First-principles data

* LaNi$_{3}$In$_{2}$ in P-62m: DFT-PBE largest local spin magnetic moment μ$_{spin}$ 0.000 Bohr magnetons
* CoNi3Mn4O12 in C2/m: PBE+U largest local spin magnetic moment μ$_{spin}$ 3.120 Bohr magnetons
* Ni15Al4Ge in P4/mmm, +0.75% shear strain between [110] and [001]: DFT-PBEsol largest local spin magnetic moment μ$_{spin}$ 0.242 Bohr magnetons, energy relative to the unstrained structure 0.267 meV/atom, τ 1.037 GPa
* LaSb$_{2}$FeO$_{6}$ in R3: LDA (VWN) largest local spin magnetic moment μ$_{spin}$ 3.833 Bohr magnetons